When Pb$_{2}$BiTaO$_{6}$ in Pmm2 is calculated with rev-vdW-DF2, the hole mass (harmonic mean over directions) is 1.431 m_e.

We ran GGA-PBE on rock-salt MgS in Fm-3m and found that its hole mass (harmonic mean over directions) is 0.519 m_e.

When ordered W$_{0.5}$Mo$_{0.5}$Se$_{0.25}$Te$_{1.75}$ in P3m1 (-3% (0001) biaxial strain, out-of-plane dimension fixed) is calculated with optB88-vdW, the hole mass (harmonic mean over directions) is 0.738 m_e, the energy relative to the unstrained cell is 25.12 meV/atom and the mean in-plane stress, positive in tension is -5.399 GPa.

When ordered Cs$_{1.5}$Rb$_{0.5}$LiInBr$_{6}$ in R3m is calculated with GGA-PBEsol, the hole mass (harmonic mean over directions) is 1.150 m_e.

We ran GGA-PBE on GeZr2O6 in C2 (remark: doubtful) and found that its hole mass (harmonic mean over directions) is 3.652 m_e.

We ran GGA-PBE on ordered ZrSn$_{0.5}$Si$_{0.5}$O$_{4}$ in I$\bar{4}$m2 (+2% (001) biaxial strain, out-of-plane dimension fixed) and found that its hole mass (harmonic mean over directions) is 3.889 m_e, its energy relative to the unstrained cell is 10.66 meV/atom and its mean in-plane stress, positive in tension is 6.862 GPa.

We ran GGA-PBEsol on In2Ga2AlP5 in R3m (-3.6% biaxial strain in the (0001) plane) and found that its hole mass (harmonic mean over directions) is 0.268 m_e, its energy relative to the unstrained cell is 31.45 meV/atom and its mean in-plane stress, positive in tension is -6.527 GPa.

When indium niobate in P$\bar{4}$m2 (at p = 6 GPa) is calculated with DFT-LDA, the hole mass (harmonic mean over directions) is 1.495 m_e.